At the PBEsol level, cubic SnAlPt (No. 216) shows an elastic tensor component C$_{44}$ of 38.65 GPa, a Drude ħω_p (rms average over x, y and z) of 7.000 eV, a mean ρ$_{0}$ × λ over crystal directions of 10.65 10⁻¹⁶ Ω m², a Poisson's ratio from the Hill-averaged bulk and shear moduli of 0.370, a longitudinal wave velocity of the polycrystalline aggregate of 4.234 km/s and a polycrystalline transverse sound velocity of 1.925 km/s. According to optB88-vdW, monoclinic TiHfSe$_{2}$Te$_{2}$ (No. 10) (-2% axial strain in the [010] direction) has a near-Fermi-level density of states (DOS, window half-width ≈ 0.2 eV) of 0.281 states/eV per atom, a strain energy of 2.697 meV atom⁻¹ and a uniaxial stress σ (positive in tension) of -1.585 GPa. According to r2SCAN, orthorhombic GaCu$_{5}$ (No. 65) (+2% isotropic strain within the (001) plane) has a near-Fermi-level density of states (DOS, window half-width ≈ 0.2 eV) of 0.317 states/eV per atom and a half-trace of the in-plane stress tensor (compression negative) of 2.328 GPa. At the PBE0 level, chalcopyrite ZnGeSb$_{2}$ shows a theoretical VBM–CBM gap of 1.1 eV. Experimentally, CuGaSe2 (I-42d) has a density of 5.56 g/cm³ (chalcopyrite) and a = 5.61 Å (chalcopyrite, 300 K). According to r2SCAN, chalcopyrite copper gallium selenide (No. 122) has a crystal density of 5.542 g/cm³, an avg. NN distance r$_{NN}$ of 2.414 Å, an a of 5.608 Å, a c lattice constant of 11.10 Å and an average distance from the Ga site to its 4 nearest neighbors of 2.432 Å. According to PBEsol, tetragonal Co$_{5}$MnAs (No. 123) (remark: doubtful: the cells may be in different spin or electronic states, so their differences needn't come from the stated change) has a near-Fermi-level density of states (DOS, window half-width ≈ 0.2 eV) of 0.985 states/eV per atom, a spin polarization around the Fermi energy of -49.61 % and a largest local spin magnetic moment μ$_{spin}$ of 1.745 μB. At the mBEEF level, tetragonal CdMgSi$_{2}$As$_{4}$ (No. 82) shows a ΔH$_{f}$ of -0.3 eV/atom. At the HISS level, tetragonal In$_{2}$SbN (No. 115) (remark: doubtful: it includes the strain energy of another functional's geometry) shows an excess enthalpy over a mechanical mixture of F$\bar{4}$3m InSb and F$\bar{4}$3m InN of 471.4 meV atom⁻¹.